DFT results

tungsten phosphide (space group #187) by WC+SOC -> near-Fermi-level density of states (DOS, window half-width ≈ 0.2 eV) 0.404 states/eV per atom, avg. Fermi velocity v_F 6.462 10⁵ m/s
Ca2BiNbO6 (space group #123) by WC (remark: doubtful) -> near-Fermi-level density of states (DOS, window half-width ≈ 0.2 eV) 0.148 states/eV per atom
V2W2CN3 (space group #25), (001)-plane biaxial strain: +1% by PBEsol -> near-Fermi-level density of states (DOS, window half-width ≈ 0.2 eV) 0.298 states/eV per atom, strain energy per atom 4.609 meV/atom, mean in-plane normal stress in the tension-positive convention 8.230 GPa
Pb2ZrNbO6 (space group P4/mmm) by PBEsol -> near-Fermi-level density of states (DOS, window half-width ≈ 0.2 eV) 0.437 states/eV per atom
Na2Zn2CS (space group #99), at the lattice parameters of Na2Mn2CS by PBE -> near-Fermi-level density of states (DOS, window half-width ≈ 0.2 eV) 0.110 states/eV per atom
zinc germanium nitride (space group #187), at the lattice parameters of ZnSiN2 by PBEsol+D3(BJ) -> near-Fermi-level density of states (DOS, window half-width ≈ 0.2 eV) 0.262 states/eV per atom, avg. Fermi velocity v_F 4.691 10⁵ m/s
rock-salt yttrium phosphide (space group #225) by PBE -> near-Fermi-level density of states (DOS, window half-width ≈ 0.2 eV) 0.106 states/eV per atom, shear modulus (VRH average) 59.16 GPa, E_Hill 144.3 GPa, elastic constant C11 199.9 GPa, elastic constant C12 28.55 GPa, elastic constant C44 45.98 GPa
NiCuAl (space group F-43m) by PBEsol -> near-Fermi-level density of states (DOS, window half-width ≈ 0.2 eV) 0.539 states/eV per atom, avg. Fermi velocity v_F 7.100 10⁵ m/s
LiLu2Pt (space group #225) by PBEsol -> near-Fermi-level density of states (DOS, window half-width ≈ 0.2 eV) 0.702 states/eV per atom, avg. Fermi velocity v_F 3.177 10⁵ m/s
Ni2Si (space group Fm-3m) by PBE -> near-Fermi-level density of states (DOS, window half-width ≈ 0.2 eV) 0.709 states/eV per atom, avg. Fermi velocity v_F 4.332 10⁵ m/s
CoNiO2 (space group #166), (11-20)-plane biaxial strain: +2.4% by PBE -> near-Fermi-level density of states (DOS, window half-width ≈ 0.2 eV) 0.647 states/eV per atom, avg. Fermi velocity v_F 1.264 10⁵ m/s, spin polarisation of the electronic states near the Fermi level -99.79 %, largest local spin magnetic moment μ_spin 2.381 Bohr magnetons, strain energy per atom 8.289 meV/atom, mean in-plane normal stress in the tension-positive convention 6.234 GPa
YNi2B2C (space group I4/mmm), +3% biaxial strain in the (110) plane by PBE -> near-Fermi-level density of states (DOS, window half-width ≈ 0.2 eV) 0.514 states/eV per atom, strain energy per atom 20.85 meV/atom, mean in-plane normal stress in the tension-positive convention 10.37 GPa